First-principles data

* CsTiTe2 (001) (C2/c), 11.8-Å-thick slab: PBEsol+DMFT largest long-lived d-shell local moment in the paramagnetic state 1.304 Bohr magnetons, maximum short-time (τ = 0) d-shell moment 1.866 Bohr magnetons
* CrAg3Se4 (P-43m), Zn substituting for Ag, 1 in 12: PBEsol+DMFT largest long-lived d-shell local moment in the paramagnetic state 2.151 Bohr magnetons, maximum short-time (τ = 0) d-shell moment 2.698 Bohr magnetons
* Ti3Cu4In (P4/mmm), neutral V(In) defect, 32-atom simulation cell: PBEsol+DMFT largest long-lived d-shell local moment in the paramagnetic state 0.712 Bohr magnetons, maximum short-time (τ = 0) d-shell moment 1.758 Bohr magnetons
* VTeSe4 (C2/m): PBEsol+DMFT largest long-lived d-shell local moment in the paramagnetic state 1.455 Bohr magnetons, maximum short-time (τ = 0) d-shell moment 2.193 Bohr magnetons, effective mass enhancement 2.598
* Pd (Fm-3m), Li substituting for Pd, 1 in 27: PBEsol+DMFT largest long-lived d-shell local moment in the paramagnetic state 0.140 Bohr magnetons, maximum short-time (τ = 0) d-shell moment 0.738 Bohr magnetons
* FeCo8Ni3 (10-10) (P-31m), 3.7-Å-thick slab: PBEsol+DMFT largest long-lived d-shell local moment in the paramagnetic state 2.180 Bohr magnetons, maximum short-time (τ = 0) d-shell moment 2.552 Bohr magnetons
* ThCr2Si2-type NdCo2P2 (101), 7.1-Å-thick slab: PBEsol+DMFT largest long-lived d-shell local moment in the paramagnetic state 0.122 Bohr magnetons, maximum short-time (τ = 0) d-shell moment 1.377 Bohr magnetons, effective mass enhancement 1.216
* RuNi8 (I4/mmm): PBEsol+DMFT largest long-lived d-shell local moment in the paramagnetic state 0.472 Bohr magnetons, maximum short-time (τ = 0) d-shell moment 1.594 Bohr magnetons, effective mass enhancement 1.889
* Mn3FeAl4 (P4/mmm), Os(Fe) defect, 1 out of 4: PBEsol+DMFT largest long-lived d-shell local moment in the paramagnetic state 2.292 Bohr magnetons, maximum short-time (τ = 0) d-shell moment 2.764 Bohr magnetons
* Cr3Co (Pm-3n), neutral V(Co) defect, 32-atom simulation cell: PBEsol+DMFT largest long-lived d-shell local moment in the paramagnetic state 0.439 Bohr magnetons, maximum short-time (τ = 0) d-shell moment 2.040 Bohr magnetons
* Co8Ge (I4/mmm), neutral V(Co) defect (next to 11 Co and 1 Ge), 27-atom simulation cell: PBEsol+DMFT largest long-lived d-shell local moment in the paramagnetic state 0.900 Bohr magnetons, maximum short-time (τ = 0) d-shell moment 1.653 Bohr magnetons
* Ti2Al5 (C2/m): PBEsol+DMFT largest long-lived d-shell local moment in the paramagnetic state 0.160 Bohr magnetons, maximum short-time (τ = 0) d-shell moment 1.656 Bohr magnetons, effective mass enhancement 1.140